Simulation summary

Calculations on TlCuPdSe5 in P21/m with r2SCAN meta-GGA yield a net magnetic moment μ of 0.00 μB per atom.

With GGA-PBEsol, we obtain for tetragonal BaAg2GeAs in I4mm, No. 107 a resistivity of a square wire of width 8 nm at 300 K of 43.3 uOhm cm.

With r²SCAN+rVV10, we obtain for hexagonal sodium sulfide in P63mc, No. 186 (remark: without LO-TO splitting) a highest Γ-point phonon frequency of 256 cm^-1.

Calculations on AgSn5Sb3P in R3m with r²SCAN+rVV10 yield an E_form of 0.05 eV per atom.

With r2SCAN meta-GGA, we obtain for rhombohedral CsBaLuF6 in R3, No. 146 a volumetric mass density of 4.48 g cm⁻³, an energy above the lowest-energy combination of other phases of 85 meV per atom and an E_coh per atom of 5.32 eV per atom.

With HSE06 hybrid DFT, we obtain for K3ScCl6 in P21/c a theoretical min. direct gap of 5.55 eV.

With r2SCAN meta-GGA, we obtain for SrInSn2 in P4/mmm a total solar absorptance of a smooth, flat surface of 20 %, a plasmonic FOM (−Re ε/Im ε) at 532 nm of 1.19, a reflectivity R(λ = 532 nm) of 75 %, a visible light transmittance of a film 10 nm thick of 22 % and a polarization-dependent reflectance difference (532 nm) of 14 points.

With r²SCAN+rVV10, we obtain for K2TiO2F2 in Fmm2 an atomic volume of 14.3 Å^3/atom.